Computed values

| Crystal | Space group | Theory | Remark | Mean electron effective mass [electron masses] |
|---|---|---|---|---|
| TiSiC2 | P3m1, #156 | GLLB-SC | doubtful | 0.38 |